- L12 FePt3 (Pm-3m), +0.8% biaxial strain in the (001) plane: PET-OMat-S (machine-learned potential) (remark: not the ground state; without LO-TO splitting) ω_max(Γ) 179 1/cm